Computed values

According to r2SCAN+rVV10, Ga$_4$BiSb$_3$ (space group P$\bar{4}$3m) (wavelength: 231, thickness: 10) has a R at 231 nm of 61 %, a plasmonic quality factor −ε$_1$/ε$_2$ at 231 nm of 0.80, a L* of 71, a redness (a*) of 2, a b* color value (+ yellow, − blue) of 3 and a C*$_{ab}$ of 3.